N₂O(ads) → N₂(ads) + O(ads) on chd-precovered (1.9 nm⁻²) Ru(0001), 1.59 nm² cell, chd: 1,3-cyclohexadiene | rev-vdW-DF2 (remark: this method missed its lab check on clean surfaces' barriers; the clean surface's value is doubtful; the clean surface's cell may differ in width) | transition-state energy relative to that on the clean surface, both referenced to the gas phase: -0.19 eV